a film of YGe₃(010) on ZrIr₃(100) was studied in r2SCAN+rVV10, where its work of separation equals 5.76 J/m², its shortest distance across equals 2.54 Å and its contact potential equals -0.121 eV. Within r2SCAN+rVV10, P21/m ZrTe3(001) on Im-3m Ta(110) is found to have a work of separation of 1.91 J/m², a shortest distance across of 2.78 Å and a contact potential of -0.0375 eV. Within r2SCAN+rVV10, an Ir(111) coating on NaF(001) (rock salt structure) (remark: this method failed a lab check: a work of adhesion's change between two substrates) is found to have a work of separation of 0.430 J/m², a work of adhesion (at most twice the metal's surface energy) of 0.427 J/m² and a contact angle of 149 degrees. Within r2SCAN+rVV10, F-43m SiC(110) on Pm-3m SrTiO3(110) is found to have a work of separation of 2.33 J/m², a shortest distance across of 1.70 Å and an interface dipole of 2.13 eV. Within r2SCAN+rVV10, a Pd(001) coating on KBr(001) (rock salt structure) (remark: this method failed a lab check: a work of adhesion's change between two substrates) is found to have a work of separation of 0.660 J/m², a work of adhesion (at most twice the metal's surface energy) of 0.660 J/m² and a contact angle of 133 degrees. R-3m NaErS2(0001) on P21/c La2SiO5(100) was studied in r2SCAN+rVV10, where its work of separation equals 1.25 J/m², its shortest distance across equals 2.36 Å and its interface dipole equals -0.622 eV. Within r2SCAN+rVV10, a film of Pt(111) on Pd₃Sn(111) is found to have a work of separation of 3.68 J/m², a shortest distance across of 2.79 Å and a contact potential of 1.07 eV. a film of PtS₂(0001) on GeSb₂Te₄(0001) was studied in r2SCAN+rVV10, where its work of separation equals 0.285 J/m², its shortest distance across equals 3.42 Å and its interface dipole equals 0.524 eV.